Calculated properties

rev-vdW-DF2 predicts that the CH3O adsorbate on the Ir(111) slab with a pre-existing adlayer of 1.9 Cp rings/nm² (1.61 nm² of surface per periodic cell) (remark: this method missed its lab check on clean surfaces; the layer has a lower arrangement that the search missed) has a formation energy referenced to gas-phase CH4, H2O and H2 of 1.08 eV.

optB88-vdW//rev-vdW-DF2 gives Ta((CH3)3CN)(N(CH3)2) adsorbed on Al-terminated Al3Ta(110) precovered with 17.2 Al per nm² (1.4 nm² cell) (remark: the same calculation in rev-vdW-DF2 missed its lab check on clean surfaces; the surface itself rearranges) a formation energy referenced to solid Ta and gas-phase CH4, NH3 and H2 of 3.26 eV and an adsorption energy relative to that on the clean surface (positive = destabilized) of 0.57 eV.

r2SCAN+rVV10//rev-vdW-DF2 gives HCO on (CH3)3CN/Mo(321) at a precoverage of 3.0 (CH3)3CN/nm² (1.67 nm² of surface per periodic cell) (remark: the same calculation in rev-vdW-DF2 missed its lab check on clean surfaces; the layer has a lower arrangement that the search missed; the search may have missed a lower arrangement of the layer) a formation energy referenced to gas-phase CH4, H2O and H2 of 0.41 eV.

optB88-vdW//rev-vdW-DF2 predicts that Rh(CH3C(O)CHC(CH2)O)(acac) adsorbed on Rh(100) (acac: acetylacetonate) (remark: the same calculation in rev-vdW-DF2 missed its lab check) has a formation energy referenced to solid Rh and gas-phase CH4, H2O and H2 of 8.12 eV.

r2SCAN predicts that interstitial H near the interface of HfO2/SiO2 on Si(110) (1.2 Å into the Si from interface 1, the upper (110) face of Si against SiO2, bonded to 1 O at charge +1, bonded to 1 Si at charge -1, Fermi level at the VBM of Si, against H2 molecules) (remark: one site in one model; its depth differs with its charge; not checked against measurements) has a formation energy (q = +1) of 0.38 eV and a formation energy (q = -1) of 1.73 eV.

HISS gives interstitial O near the SiO2/Si(110) interface (3.2 Å into the amorphous SiO2 from interface 1, bonded to 2 Si at charge 0, bonded to 1 H + 1 Si at charge -2, Fermi level at the VBM of Si, against O2 molecules) (remark: one site in one model; its rebonding leaves an atom further out short of a bond; not checked against measurements) a formation energy (q = -1) of -0.26 eV.

HSE06 (relaxed in HSE06) predicts that interstitial O in amorphous In-Zn-O with an In/Zn atomic ratio of 1/1 (at a site where it rests at charge 0 as a peroxide ion, with O bonded to Zn at 1.99 Å, In at 2.13 Å, Zn at 2.46 Å, and O bonded to Zn at 1.94 Å, In at 2.42 Å, Fermi level at the conduction band minimum, against ½O2) (remark: a learned potential made the glass; not checked against measurements, and a related check on crystals missed; one site in one model; a lower form of another sort isn't counted) has a defect formation energy, q = -1 of 0.44 eV.

HISS predicts that interstitial C near SiO2 on the (0001)/(000-1) faces of 4H-SiC, model 3 (0.6 Å into the amorphous SiO2 from interface 2, the C face, (000-1), of 4H-SiC against SiO2, bonded to 1 C + 1 O at charge +2, bonded to 1 C + 1 H + 2 Si at charge -2, Fermi level at the VBM of 4H-SiC, against graphite) (remark: one site in one model; includes a wider rearrangement of the stack; the defect moves or rebonds away from this site; not checked against measurements) has a formation energy (q = -1) of 6.24 eV.